First-principles data

Na2ClBr (P4/mmm) was studied in GGA-PBEsol (remark: without LO-TO splitting), where its highest Γ-point phonon frequency equals 181 cm-1.
CsNa2TlCl4 (P2/m) was studied in PET-OMat-S (machine-learned potential), where its B0 equals 18 GPa.
ScTiP2 (I41/amd) was studied in GGA-PBEsol, where its N(E) within ~0.2 eV of EF equals 0.426 states/eV per atom, its G_VRH equals 77.58 GPa, its Young's modulus E in the Hill approximation equals 192.6 GPa, its elastic stiffness coefficient c11 equals 304.7 GPa, its elastic stiffness coefficient c12 equals 31.92 GPa and its elastic stiffness coefficient c13 equals 35.78 GPa.
Within PET-OMAD-S (machine-learned potential), Sr2SeH2 (No. 139) is found to have a formation enthalpy of -1.1 eV atom⁻¹.
Within GGA-PBEsol, Ga4Al3As7 (No. 160) is found to have a B0 of 71 GPa.
Hg2Zn3S2Te3 (No. 44) (+2% strain along [100], no Poisson relaxation) was studied in HSE12+SOC, where its computed direct band gap equals 0.821 eV, its strain-induced change in total energy equals 2.983 meV per atom and its applied uniaxial stress (σ > 0 for tension) equals 1.726 GPa.
Sn4S7Se (No. 8) was studied in rVV10, where its lowest ω_opt(Γ) (< 0 if imaginary) equals 26.43 cm-1.
BaSi2 (No. 141) was studied in r²SCAN, where its electron-phonon resistivity at 300 K equals 66 μΩ cm.
Cd4BeTe5 (No. 160) (ε_[0001] = +2%, uniaxial) was studied in GGA-PBEsol, where its strain-induced change in total energy equals 2.432 meV per atom and its applied uniaxial stress (σ > 0 for tension) equals 1.246 GPa.
Within HSE, IrGaO4 (No. 109) (remark: without LO-TO splitting) is found to have a highest Γ-point phonon frequency of 777 cm-1.
LiIrBi2O6 (No. 146) was studied in DFT-LDA, where its computed band-gap energy equals 0.0 eV.
Within M11, GaSb2O4Br (No. 123) (keeping the InSb2O4Br lattice) is found to have a computed direct band gap of 7.042 eV and a median ħω of optical transitions of 11.36 eV.
GeSH2 (No. 8) was studied in HSE, where its computed band-gap energy equals 2.9 eV.
α-GeTe (R3m) (+1% uniaxial strain along [1-100]) was studied in WC, where its computed direct band gap equals 0.521 eV.
Within GGA-PBEsol, Y2PdPtAu2Ag2 (No. 21) is found to have a B0 of 131 GPa.
Within r²SCAN, CaPd2AsP3 (No. 44) (+1.2% isotropic strain within the (001) plane) is found to have a maximum first-shell Pd–neighbour separation r_max of 2.795 Å and a strain along the (001) plane normal of -0.721 %.